With DFT-r2SCAN, we obtain for Ti3InC (space group Cmcm) an average Bader volume per Ti atom of 11.7 Å^3, an average Bader volume per In atom of 27.8 Å^3 and an average Bader volume per C atom of 14.2 Å^3.